Computed values

| Formula | Case | Method | Remark | Quadrupole coupling C_Q of ⁷¹Ga [MHz] |
|---|---|---|---|---|
| amorphous InGaZnO4 of low density (4.75 g/cm³) | Ga atom (bonded to 4 O; 3.75 Å from the defect) at an O vacancy holding one H (charge +1; as H on metal; the missing O was bonded to 2 In and 1 Ga; nearest metals Ga at 1.8 Å, In at 2.3 Å, In at 2.4 Å, Ga at 3.3 Å and Zn at 3.4 Å) | LAK on r²SCAN geometries | such values missed their lab check; a learned potential made the glass | 25.0 |